DFT results

| formula | symmetry | case | method | result |
|---|---|---|---|---|
| TaMo2B2 | P4/mbm | (110) surface, ending in B over Mo2B2 | r²SCAN | work function 5.10 eV |
| WY₂O₆ | P2₁2₁2₁, orthorhombic | tungsten on the yttrium site, site 4a at 0.02 0.1 0.47 | HSE | transition level above valence band (+3/+2) 3.14 eV; transition level below conduction band (+3/+2) 1.85 eV; transition level above valence band (+2/+1) 3.54 eV; transition level below conduction band (+2/+1) 1.44 eV; transition level above valence band (+1/0) 3.93 eV; transition level below conduction band (+1/0) 1.06 eV |